With r2SCAN+rVV10, we obtain for Si₂HI (space group #4) an electron band mass of 0.33 m0.